DFT results

Formula & Space group & Case & Theory & Remark & κ_L at 200 K [W m-1 K-1] & κ_L at 400 K [W m-1 K-1] & κ_L at 600 K [W m-1 K-1] \\
\hline
c-boron arsenide & - & W_B defect, charge state -1, off-site W (interstitial–vacancy-like), free-carrier scattering neglected, defect concentration 1×10²⁰ cm⁻³ & r2SCAN + T-matrix and Boltzmann transport & this method missed its lab check on dopants that give free carriers; rough, as its electronic state depends on the k-points & 86.7 & 55.8 & 45.2 \\
zinc-blende silicon carbide & - & Zn_C defect, q = +1, S = 3/2, without phonon–carrier scattering, n_def = 1×10²⁰ cm⁻³ & PBEsol (partly with r2SCAN force constants) + T-matrix and Boltzmann transport & the same calculation in r2SCAN missed its lab check on dopants that give free carriers; the defect's scattering is probably a little low; leaves out scattering by the defect's spin or reorientation; may not be converged in the phonon mesh; from a small supercell, whose images affect the defect strongly & 263 & 152 & 110 \\
wurtzite gallium nitride & P63mc & Al_Ga defect, neutral defects, 1 × 10²⁰ cm⁻³, directionally averaged & r2SCAN + T-matrix and Boltzmann transport & this method missed its lab check & 282 & 127 & 84.0 \\
wurtzite aluminum nitride & - & Zn_Al defect, direction-averaged, q = -1, n_def = 1e20 cm⁻³, carrier-phonon scattering not included & r2SCAN + T-matrix and Boltzmann transport & this method missed its lab check on dopants that give free carriers; the defect's scattering is probably a little low & 255 & 127 & 87.6 \\
alpha-alumina & R-3c & N_O defect, neutral spin-1/2 defects at 1×10²⁰ cm⁻³, direction-averaged & HSE06 (partly with r2SCAN force constants) + T-matrix and Boltzmann transport & the same calculation in r2SCAN missed its lab check; leaves out scattering by the defect's spin or reorientation & 69.3 & 25.1 & 16.0 \\
zinc-blende aluminum arsenide & - & C_Al defect, [defect] = 1×10²⁰ cm⁻³, q = -1, ignoring scattering from mobile carriers & PBEsol (partly with r2SCAN force constants) + T-matrix and Boltzmann transport & the same calculation in r2SCAN missed its lab check on dopants that give free carriers; the defect's scattering is probably a little low; from a small supercell, whose images affect the defect strongly & 52.8 & 30.0 & 20.5 \\
c-indium oxide & - & Fe_i defect, q = +3, S = 5/2, without phonon–carrier scattering, n_def = 1×10²⁰ cm⁻³ & HSE06 (partly with r2SCAN force constants) + T-matrix and Boltzmann transport & the same calculation in r2SCAN missed its lab check on dopants that give free carriers; the defect's scattering is probably a little low; leaves out scattering by the defect's spin or reorientation & 9.20 & 5.71 & 4.41 \\
cassiterite (tin dioxide) & - & O vacancy, neutral defects, 1 × 10²⁰ cm⁻³, directionally averaged & r2SCAN + T-matrix and Boltzmann transport & this method missed its lab check; a lower structure may have been missed; this charge state may not be the stable one & 39.4 & 22.2 & 15.6 \\